Calculated properties

bilayer GaS (parallel, AbbA BccB → AbbA CaaC sliding), biaxial strain of -2%, stacking sequence read from the bottom up, capital letters denote anions / r2SCAN+rVV10 (remark: not checked against measurements) / 2D elastic stiffness constant C11 of the monolayer: 108.8 N/m / 2D elastic stiffness constant C12 of the monolayer: 31.2 N/m
atomic I on I-precovered (5.2 nm⁻²) Ni/Si-terminated NiSi(111), surface cell area 1.16 nm² / optB88-vdW//rev-vdW-DF2 (remark: the same calculation in rev-vdW-DF2 missed its lab check on clean surfaces; the layer rearranges into a higher form than its reference, and a lower one may exist) / adsorption energy E_ads (negative = bound): -1.77 eV / weakening of adsorption relative to the clean surface (positive if weaker): 1.03 eV
beta-trisilicon tetranitride (space group P6₃/m), substitutional C impurity at the Si site complexed with a substitutional C impurity at the Si site, total spin moment of 1 μB in the +1 charge state and 0 μB in the 0 charge state, with a metastable structure in the 0 charge state / DD-r2SCAN (remark: the pair isn't bound at some charges; such barriers missed their lab check, and real ones can be far lower) / Marcus hole-capture barrier, q = 0: 0.22 eV
Rh(111) (clean surface), ordered monolayer of the carboxylic acid C7H6O2 (R-COOH → RCOO* + ½ H2, R = phenyl) / rev-vdW-DF2 (remark: this kind of calculation missed its lab check) / grafting density giving the lowest per-molecule energy (of 3.22, 4.02 and 4.6): 4.02 molecules/nm²
monoclinic ZrO2 (space group P21/c), C on O's site next to Y on Zr's site, charge 0, spin 1/2, on the O site with 3 Zr at a mean 2.09 Å, about C1 symmetry, nucleus: C with 1 O at 1.44 Å, 2 Zr at 2.15 to 2.25 Å and 1 Y at 2.87 Å, part of the defect and with the most spin / DD-PBE0 on HSE06 geometries / ¹³C isotropic hyperfine parameter a_iso: 71.1 MHz / dipolar ¹³C hyperfine coupling constant T (A∥ = a_iso + 2T): 61.6 MHz / N↑ − N↓ in the atom's Voronoi cell: 0.695 electrons
amorphous In-Ga-Zn oxide (In:Ga:Zn = 1:3:2), O atom (bonded to 3 Ga; 2.77 Å from the defect) at interstitial H (charge -1; as H on metal; nearest metals Ga at 1.8 Å, In at 1.9 Å, Ga at 3.1 Å, Ga at 3.3 Å and Ga at 3.3 Å) / r2SCAN meta-GGA (remark: such values missed their lab check; a learned potential made the glass; usually not the lowest form at this charge; includes a lasting rearrangement of the glass) / oxygen-17 quadrupolar coupling C_Q: 6.33 MHz / asymmetry parameter of the nuclear quadrupole interaction: 0.19
InAs (space group F-43m), in tension along [211], other stresses relaxed / RPBE / true stress at 1% tensile strain: 0.64 GPa / true stress at 2.5% tensile strain: 1.61 GPa / true stress at 5% tensile strain: 3.11 GPa / true stress at 7.5% tensile strain: 4.48 GPa / true stress at 10% tensile strain: 5.69 GPa / true stress at 12.5% tensile strain: 6.64 GPa
Mo₃Al (space group Pm3̄n), vacancy-mediated migration of Nb, Mo-site substitutional–vacancy pair, vacancy also on the Mo site / r2SCAN meta-GGA (remark: not checked against measurements) / impurity–vacancy binding energy (positive if attractive): 0.17 eV
CH₂CCHNH₂ on Al/Cu-terminated θ-CuAl₂(101) / RPBE//rev-vdW-DF2 (remark: the same calculation in rev-vdW-DF2 missed its lab check on binding energies) / free energy of adsorption with harmonic vibrational contributions at 200 °C and 10 Pa: 0.35 eV / free energy of adsorption with harmonic vibrational contributions at 300 °C and 10 Pa: 0.65 eV / free energy of adsorption with harmonic vibrational contributions at 400 °C and 10 Pa: 0.95 eV
diamond cubic elemental silicon (space group Fd3̄m), substitutional Au dopant complexed with a substitutional Bi dopant, total spin moment of 3 μB in the +1 charge state and 2 μB in the 0 charge state, with a metastable structure in the 0 charge state / HSE06 hybrid DFT (remark: the spin is unsure) / configuration coordinate displacement ΔQ for the +1/0 transition: 2.04 amu^½ Å / peak atomic displacement for the +1/0 charge-state pair: 0.09 angstrom
Ruddlesden-Popper Sr₅Ti₄O₁₃ with 1 Al and 1 Nb substituting for Ti per 2 formula units, lowest-energy arrangement found, stress-free, space group C2, axes of the ideal Ruddlesden-Popper cell with a ≤ b, single domain at 0 K, clamped strain / r2SCAN+rVV10 with PBEsol's Born charges and ε∞ (remark: this method missed its lab check) / average static dielectric constant: 102 / static relative permittivity along the a axis: 136 / static relative permittivity along the b axis: 137 / static dielectric constant along c: 32.4
amorphous In-Ga-Zn oxide (In:Ga:Zn = 10:1:1), In atom (bonded to 5 O; 3.78 Å from the defect) at an O vacancy holding one H (charge +1; as H on metal; the missing O was bonded to 1 In, 1 Ga and 1 Zn; nearest metals Ga at 1.8 Å, Zn at 2.0 Å, In at 2.2 Å, In at 3.3 Å and In at 3.7 Å) / HSE06 on r2SCAN geometries (remark: such values missed their lab check, which had only other elements; a learned potential made the glass; the structure isn't a minimum in HSE06) / C_Q(¹¹⁵In): -201 MHz
(2×2)-O/Ru(0001), 0.25 ML in hcp hollow sites, band of the symmetric Ru-O stretch of O bonded to Hf and two Ru (one mode per cell) at the reacting site after the step HfCl4 → HfCl3* + Cl*, cell area 1.0 nm² / r2SCAN+rVV10 (remark: the product may have lower forms) / ⟨d⟩ of the stretching bonds: 2.204 angstrom / Cartesian interatomic force constant along the bond: 1.9 eV/Å²
hexagonal lanthanum(III) oxide (space group P3̄m1), substitutional Y impurity at the La site complexed with a substitutional Zr impurity at the La site, most stable configuration of each charge state / r2SCAN meta-GGA (remark: not checked against measurements) / charge-state +1 relaxation volume, Fermi level pinned to the valence band edge: -9.5 Å3 / V_rel (q = +1, EF = CBM): -9.2 Å3 / ∂E^f/∂ε_biax, (001) plane, tensile ε > 0, q = +1, EF = VBM: 234 meV/% / rate of change of the formation energy with uniaxial-stress tensile strain along [100], q = +1, Fermi energy at the valence band edge, lowest value over orientations: 41 meV/% / max. dE_f/dε over orientations (uniaxial stress ∥ [100], tensile ε > 0, q = +1, EF = E_VBM): 46 meV/%
wurtzite zinc(II) oxide (space group P6₃mc), substitutional Ag impurity at the Zn site, q = -1 / r2SCAN meta-GGA (remark: rough, as an atom is too loosely held to be harmonic) / smallest eigenvalue of the on-site force-constant matrix of Ag: 3.9 eV/Å² / intermediate principal on-site spring constant k_mid of silver: 3.9 eV/Å² / on-site force constant of Ag along the stiffest direction: 5.2 eV/Å²
atomic H adsorbed on Si-terminated tetragonal WSi2(112) precovered with 9.6 H per nm², 1.24 nm² cell / r2SCAN+rVV10//rev-vdW-DF2 (remark: the same calculation in rev-vdW-DF2 missed its lab check on clean surfaces; the layer rearranges into a higher form than its reference, and a lower one may exist) / ΔEf (vs. H₂(g)): -0.05 eV / weakening of adsorption relative to the clean surface (positive if weaker): 0.64 eV
4H-carborundum, substitutional Be impurity at the Si site complexed with a substitutional S impurity at the C site, 4H polytype, charge +1, spin 1/2, on the hexagonal site of Si and the quasi-cubic site of C, about C1 symmetry, nucleus: Si with 4 C at 1.87 to 1.89 Å, 1.87 Å from the atom with the most spin, the higher in isotropic coupling's size of 2 such / DD-PBE0 on HSE06 geometries / N↑ − N↓ in the atom's Voronoi cell: 0.004 electrons
interstitial O near the interface of amorphous La2O3 on amorphous SiO2, 5.3 Å into the amorphous La2O3 from interface 1, bonded to 3 La + 1 O at charge +2, bonded to 4 La at charge -2 / HISS (remark: one site in one model; shallow levels aren't counted; includes a wider rearrangement of the stack; the defect moves or rebonds away from this site) / stable charge state at the VBM of amorphous La₂O₃: 2 e / q(EF = E_CBM), a-La₂O₃: -2 e
diffusion of the Mo vacancy in bulk tetragonal MoSi2 / rev-vdW-DF2 (remark: the same calculation in r2SCAN missed its lab check) / diffusion barrier: 5.41 eV
amorphous gallium zinc oxide with an atomic Ga:Zn ratio of 1:1, Zn atom (bonded to 5 O; to 4 O without the defect; 3.19 Å from the defect) at interstitial H (charge -1; as a hydroxyl; nearest metals Ga at 2.5 Å, Zn at 2.6 Å, Zn at 2.8 Å, Zn at 2.8 Å and Ga at 3.1 Å) / r2SCAN meta-GGA (remark: not checked against measurements; a learned potential made the glass; metals trap two of the electrons; includes a lasting rearrangement of the glass; without the cell's charged background, about 0.2 eV higher per unit of positive charge; with the core hole its sign may differ) / initial-state ΔBE(Zn 1s) vs. the Zn mean in the defect-free film: 0.48 eV / initial-state chemical shift of the Zn 1s XPS binding energy from the same atom's defect-free value: 0.05 eV
pristine GaN(101̄0), surface Ga atom (bonded to 3 N, and to Cl of the adsorbate; 0.1 Å below the adsorbate-free surface's top heavy atom; Ga-N 1.84 to 1.95 Å, Ga-adsorbate Cl 2.34 Å; one of 2 alike) beside intact adsorbed TaCl5, adsorbate coverage of 1.01 per nm² / PBEsol ΔSCF on r2SCAN+rVV10 geometries (remark: its lab check passed, but had no case like this; partly dissociated, with a bond stretched by over 18%; its calibration, in a metal, may not carry over) / Ga 2p3/2 binding energy (referenced to the vacuum level of the adsorbate-free surface, calibrated to one measured line): 1121.73 eV
MgZnO2 (Pmc21) with W on 12.5% of the Mg sites (2.6×10²¹ cm⁻³), ordered alloy, periodic array of neutral dopants, at the undoped r2SCAN lattice, no spin-orbit coupling / LAK on r2SCAN geometries (remark: not checked against measurements; the host is distorted throughout the cell) / theoretical average energy of the next-to-lowest majority-spin dopant-induced band in the gap, from the valence band edge: 2.32 eV / theoretical onset of the second-lowest majority-spin impurity band in the band gap above the VBM: 2.19 eV / theoretical upper edge of the second-lowest majority-spin in-gap impurity band relative to the VBM: 2.49 eV / fractional occupancy of the second-lowest impurity band in the band gap, majority spin: 100 % / W-projected weight of the second-lowest majority-spin impurity band within the bandgap: 68 % / neighbor-atom character around W of the second-lowest in-gap impurity band in the majority-spin channel: 21 %
amorphous gallium zinc oxide with an atomic Ga:Zn ratio of 5:1, O atom (of a hydroxyl; neighbours Ga at 1.91 Å (which has 5 O), Zn at 1.91 Å (4 O); H at 0.977 Å; 0.98 Å from the defect) at interstitial H (charge -1; as a hydroxyl; nearest metals Ga at 2.3 Å, Zn at 2.4 Å, Ga at 2.6 Å, Ga at 3.1 Å and Zn at 3.2 Å) / r2SCAN meta-GGA (remark: not checked against measurements; a learned potential made the glass; metals trap two of the electrons; without the cell's charged background, about 0.2 eV higher per unit of positive charge; with the core hole its sign may differ) / initial-state ΔBE(O 1s) vs. the O mean in the defect-free film: 0.20 eV / initial-state chemical shift of the O 1s XPS binding energy from the same atom's defect-free value: 0.15 eV
N₂H₄ adsorbed on the clean Ti(0001) surface, coverage 0.84 per nm², reacted: split into 2 × NH2 (on Ti), 1 N-N bond opened / vdW-DF2 (remark: the same calculation in r2SCAN+rVV10 missed its lab check; other products may be lower) / reaction energy for chemisorption from the gas, with reaction at the surface (negative = exothermic): -5.08 eV